{"compound": "ErTi2Fe9", "space_group": "R-3m", "method": "DFT (r2SCAN)", "shear modulus [GPa]": 86, "Young's modulus [GPa]": 216}
{"compound": "monoclinic Al11CdMg17", "space_group": "Cm, monoclinic", "method": "DFT (r2SCAN)", "shear modulus [GPa]": 27, "Young's modulus [GPa]": 68}
{"compound": "BaCu2O2", "space_group": "I41/amd", "method": "r2SCAN+U", "shear modulus [GPa]": 23, "Young's modulus [GPa]": 63}
{"compound": "orthorhombic Sn2RuCa", "space_group": "Cmcm, orthorhombic", "method": "DFT (r2SCAN)", "shear modulus [GPa]": 38, "Young's modulus [GPa]": 97}
{"compound": "tetragonal lead fluoroiodide (PbIF)", "space_group": "P4/nmm, tetragonal", "method": "r2SCAN+rVV10", "shear modulus [GPa]": 15, "Young's modulus [GPa]": 37}
{"compound": "TaAl", "space_group": "Cmmm", "method": "DFT (r2SCAN)", "shear modulus [GPa]": 67, "Young's modulus [GPa]": 178}
{"compound": "sulvanite VCu3S4", "method": "DFT (r2SCAN)", "shear modulus [GPa]": 28, "Young's modulus [GPa]": 70}
{"compound": "cubic MnFe2Ge", "space_group": "Fm-3m, cubic", "method": "DFT (r2SCAN)", "shear modulus [GPa]": 63, "Young's modulus [GPa]": 162}
{"compound": "orthorhombic MoTiN2", "space_group": "Pmmn, orthorhombic", "method": "DFT (r2SCAN)", "shear modulus [GPa]": 216, "Young's modulus [GPa]": 532}
{"compound": "orthorhombic ThY3Sb4", "space_group": "Cmmm, orthorhombic", "method": "r2SCAN+rVV10", "shear modulus [GPa]": 42, "Young's modulus [GPa]": 105}
{"compound": "ZrSe3", "space_group": "P21/m", "method": "r2SCAN+rVV10", "shear modulus [GPa]": 23, "Young's modulus [GPa]": 56}
{"compound": "CrSiTe3", "space_group": "R-3", "method": "DFT (r2SCAN)", "shear modulus [GPa]": 14, "Young's modulus [GPa]": 35}
{"compound": "YPtSi", "space_group": "Pnma", "method": "DFT (r2SCAN)", "shear modulus [GPa]": 69, "Young's modulus [GPa]": 178}
{"compound": "Bi2MgMnO6", "space_group": "R3", "method": "DFT (r2SCAN)", "shear modulus [GPa]": 61, "Young's modulus [GPa]": 155}
{"compound": "Bi3AsSe3", "space_group": "R3m", "method": "DFT (r2SCAN)", "shear modulus [GPa]": 18, "Young's modulus [GPa]": 45}
{"compound": "BaPd2Zn3", "space_group": "P6/mmm", "method": "r2SCAN+rVV10", "shear modulus [GPa]": 28, "Young's modulus [GPa]": 74}
{"compound": "monoclinic Zr2Sc2N3", "space_group": "C2/m, monoclinic", "method": "DFT (r2SCAN)", "shear modulus [GPa]": 116, "Young's modulus [GPa]": 285}
{"compound": "tetragonal Pd2RuTa", "space_group": "P4/mmm, tetragonal", "method": "DFT (r2SCAN)", "shear modulus [GPa]": 122, "Young's modulus [GPa]": 315}
{"compound": "orthorhombic Mn2ErO5", "space_group": "Pbam, orthorhombic", "method": "DFT (r2SCAN)", "shear modulus [GPa]": 96, "Young's modulus [GPa]": 245}
{"compound": "Sr32NbV7N32", "space_group": "P1", "method": "DFT (r2SCAN)", "shear modulus [GPa]": 34, "Young's modulus [GPa]": 87}
{"compound": "orthorhombic RhTiGe", "space_group": "Pnma, orthorhombic", "method": "DFT (r2SCAN)", "shear modulus [GPa]": 77, "Young's modulus [GPa]": 202}
{"compound": "MnTa4C2S4", "space_group": "R-3m", "method": "r2SCAN+rVV10", "shear modulus [GPa]": 61, "Young's modulus [GPa]": 150}
{"compound": "orthorhombic NiCaGe2", "space_group": "Cmcm, orthorhombic", "method": "DFT (r2SCAN)", "shear modulus [GPa]": 43, "Young's modulus [GPa]": 110}
{"compound": "ScGe3", "space_group": "Cmcm", "method": "DFT (LDA)", "shear modulus [GPa]": 64, "Young's modulus [GPa]": 156}
{"compound": "antiperovskite TlY3C", "method": "r2SCAN+rVV10", "shear modulus [GPa]": 72, "Young's modulus [GPa]": 169}
{"compound": "monoclinic Zn2Hf4O", "space_group": "C2/m, monoclinic", "method": "DFT (r2SCAN)", "shear modulus [GPa]": 84, "Young's modulus [GPa]": 211}
{"compound": "monoclinic CdCu2SiSe3S", "space_group": "Cm, monoclinic", "method": "r2SCAN+rVV10", "shear modulus [GPa]": 27, "Young's modulus [GPa]": 71}
{"compound": "Ruddlesden-Popper HfSr2O4", "space_group": "I4/mmm, tetragonal", "method": "DFT (r2SCAN)", "shear modulus [GPa]": 77, "Young's modulus [GPa]": 195}
{"compound": "Li4ZnSi", "space_group": "P6/mmm", "method": "DFT (r2SCAN)", "shear modulus [GPa]": 41, "Young's modulus [GPa]": 92}
{"compound": "hexagonal Ir2Mg", "space_group": "P6_3/mmc, hexagonal", "method": "DFT (r2SCAN)", "shear modulus [GPa]": 63, "Young's modulus [GPa]": 173}
{"compound": "cubic CdRh2Ge", "space_group": "Fm-3m, cubic", "method": "DFT (r2SCAN)", "shear modulus [GPa]": 8, "Young's modulus [GPa]": 24}
{"compound": "monoclinic CuNi6Zr2", "space_group": "C2/m, monoclinic", "method": "DFT (r2SCAN)", "shear modulus [GPa]": 78, "Young's modulus [GPa]": 206}